α-Al2O3 (R-3c), Cl on O's site, net spin 1 μB at charge 0 and 0 μB at charge -1 by HISS (remark: one charge is never the lowest (negative U); such values missed their lab check) => Franck–Condon relaxation energy in charge state 0 after a vertical transition from charge state -1 2.05 eV, Huang–Rhys factor on the q = 0 potential energy surface, starting from the q = -1 structure 35, ħΩ (charge 0, 0/-1 configuration coordinate) 53 meV, Franck–Condon relaxation energy in charge state -1 after a vertical transition from charge state 0 1.86 eV, Huang–Rhys factor on the q = -1 potential energy surface, starting from the q = 0 structure 29, ħΩ (charge -1, 0/-1 configuration coordinate) 59 meV
diamond cubic Si (Fd-3m), Bi on Si's site next to interstitial C, net spin 1 μB at charge 0 and 0 μB at charge -1 by DD-r2SCAN (remark: such values missed their lab check) => Franck–Condon relaxation energy in charge state 0 after a vertical transition from charge state -1 0.10 eV, Huang–Rhys factor on the q = 0 potential energy surface, starting from the q = -1 structure 3.5, ħΩ (charge 0, 0/-1 configuration coordinate) 27 meV, Franck–Condon relaxation energy in charge state -1 after a vertical transition from charge state 0 0.09 eV, Huang–Rhys factor on the q = -1 potential energy surface, starting from the q = 0 structure 3.4, ħΩ (charge -1, 0/-1 configuration coordinate) 27 meV